Within harmonic transition-state theory on optB88-vdW//rev-vdW-DF2, the reaction Ru(dmbd)(CO)* → Ru(dmbd)* + CO* on Ru(10-11) (dmbd: 2,3-dimethylbutadiene) (remark: the same calculation in rev-vdW-DF2 missed its lab check on barriers) is found to have a log10(kf/s⁻¹) at 200 °C of 11.3, a log10(kf/s⁻¹) at 300 °C of 11.7, a log10(kf/s⁻¹) at 400 °C of 12.0 and a log₁₀(k_−1/s⁻¹), reverse step, per site with θ = 1 for each reacting adsorbate, T = 300 °C of 10.8.
Within harmonic transition-state theory on optB88-vdW//rev-vdW-DF2, H* + SiCl* → Si* + HCl* on Mo(321) (remark: the same calculation in rev-vdW-DF2 missed its lab check on barriers; the barrier may be far too high, as the path may not begin at the reactant's lowest pose; probably too high; only an estimate, as no saddle converged) is found to have a log10 of the forward rate constant in s⁻¹ at 200 °C, per site at unit coverages of -3.3, a log10 of the forward rate constant in s⁻¹ at 300 °C, per site at unit coverages of -0.1, a log10 of the forward rate constant in s⁻¹ at 400 °C, per site at unit coverages of 2.1 and a log₁₀(k_−1/s⁻¹), reverse step, per site with θ = 1 for each reacting adsorbate, T = 300 °C of 12.0.